Computed values

According to r2SCAN on r2SCAN+rVV10 geometries, a C atom (bonded to 2 H, C and S) of intact adsorbed HexSH on bare TiN(100) (coverage 0.86 per nm²) (remark: the hole is probably overscreened in this small cell) has a Bader charge of C (with the core hole, counting its charge) of -1.08 e and an adsorbate's gain of Bader electrons with the core hole (which overstates the charge transfer) of 0.81.
According to CCSD(T)//ωB97X-D3(BJ), gas-phase negative ion formation via e⁻ + GaBr3 → GaBr2 + Br⁻ (remark: not checked against measurements) has a thermochemical threshold energy at 0 K of 0.25 eV.
According to HSE06-D3//r2SCAN+rVV10, TiCl4 adsorbed on fluorinated hexagonal La2O3(0001), with 15.0 F per nm² (molecular adsorption, coverage 0.83 nm⁻²) (remark: not checked against measurements; one of several forms of this termination; the surface is metastable, as it has a lower form) has an adsorption energy (negative if bound) of -1.13 eV.
At the r2SCAN+rVV10 level, B in place of Al paired with O in place of N at the 180° domain wall on (11-20) in wurtzite AlN (the armchair inversion boundary, charge +1, defect at (0.333, 0.667, 0) and (-0.333, 0.333, 0) of the non-polar parent's cell, one defect per 107 Å² of wall) (remark: not checked against measurements; uncorrected for its images' field, which can attract the wall) shows a binding energy to the wall (positive if they attract) of 0.451 eV and a size of its energy difference between the two domains of 0.000 eV.
At the PBE0-D3(BJ)/SMD//B3LYP-D4 with 12 explicit outer waters level, the aqueous-phase reaction Hf(C4H3O6)(OH)(H2O)4 → Hf(C4H3O6)(OH)2(H2O)⁻ + 2 H2O + H⁺ (ligand, in any protonation state: L-tartrate) (remark: the same calculation in ωB97M-V/SMD missed its lab check; the method's mean absolute error on like measurements is 2.2 log units) shows a pKa at 25 °C of -0.8.
According to HSE06 ΔSCF on r2SCAN+rVV10 geometries, a Hf atom (in C12H15HfO; bonded to O and 10 C, and to O of the surface) of the adsorbed product of the step O-Hf(MeCp)2(OMe)* + H2O → O-Hf(MeCp)2(OH)* + MeOH (earlier: Hf(MeCp)2Me(OMe) binds at O-H and loses Me as CH4) on hydroxylated monoclinic HfO2 (-111) facet with 2.3 terminal OH and 2.3 μ-OH groups per nm² (adsorption density 0.76 nm⁻²) (remark: its lab check passed, but had no case like this; the product may have lower forms; less sure for a transition metal in a compound) has a core-level Hf 4f7/2 binding-energy shift (relative to the substrate's own line) of -0.11 eV.
According to PBEsol on rescaled r2SCAN geometries, a free-standing 0.62 nm thick (111) film of NiSi2 in Fm-3m (6 atomic layers, both faces Si-terminated and cut 0.78 Å above the next Ni layer, with 8 F atoms/nm² adsorbed in an ordered layer on the top face) (remark: not checked against measurements) has an adsorption energy per F atom (against ½ F2, negative if bound, without zero-point energy) of -3.98 eV.
At the transition-state theory on RPBE with r2SCAN+rVV10's prefactor level, an individual Ru adatom on Ru(0001) with a 25% monolayer coverage of S (remark: not checked against measurements; functionals disagree on its spin; the added element's arrangement is assumed) shows a rate per path of hopping in the easiest direction (25 °C) of 220 s⁻¹, a rate per path of hopping in the easiest direction (100 °C) of 24000 s⁻¹, a rate per path of hopping in the easiest direction (250 °C) of 5e+06 s⁻¹ and a rate per path of hopping in the easiest direction (400 °C) of 9.6e+07 s⁻¹.
According to transition-state theory on rev-vdW-DF2//r2SCAN+rVV10, the reaction O-H* + Hf(NMe2)4 → O-Hf(NMe2)3* + HNMe2 (Hf(NMe2)4 = tetrakis(dimethylamido)hafnium) at a full inhibitor layer of bis(dimethylamino)dimethylsilane (bound by SiMe2(NMe2)2 + H* → SiC4H12N* + C2H7N; 2.0 per nm²) on β-Si3N4(0001) with 6.0 OH/nm² and 6.0 NH/nm² (cell footprint 1.50 nm², gas pressure set to 10 Pa) (remark: not checked against measurements; a higher saddle may lie on the way; from a constrained structure, not a true saddle; the slab has a lower form; with estimated vibrations) has a Arrhenius activation energy of the reaction from the adsorbed state (250 °C) of 2.45 eV, a log10 of the rate constant of the reaction from the adsorbed state in s⁻¹ (250 °C) of -11.2 and a log10 of the reaction probability per collision (250 °C) of -26.2.
According to ωB97M-V//ωB97X-D3(BJ), the gas-phase reaction CF3CHF⁻ → CF3⁻ + CHF (parent molecule: 1,2,2,2-tetrafluoroethyl radical) (remark: not checked against measurements) has a dissociation energy at 0 K of 3.56 eV.
At the ωB97M-V//r2SCAN+rVV10 level, the reaction O-H* + Hf(NMe2)4 → O-Hf(NMe2)3* + HNMe2 (Hf(NMe2)4 = tetrakis(dimethylamido)hafnium) at a full inhibitor layer of acetic acid (bound by AcOH + OH* → C2H3O2* + H2O; 3.4 per nm²) on OH-terminated amorphous SiO2 (4.1 OH nm⁻²) (in-plane cell area 1.45 nm²) (remark: not checked against measurements; from a constrained structure, not a true saddle; one patch of a glass that a learned potential made; the slab has a lower form) shows a transition-state energy (relative to the separated reactants) of -0.01 eV and an activation barrier (from the adsorbed state) of 1.17 eV.
According to ωB97M-V//ωB97X-D3(BJ), the splitting of a free GaCl2(OH) molecule into neutral GaCl(OH) and Cl fragments (remark: not checked against measurements) has a bond dissociation energy at 0 K of 4.18 eV.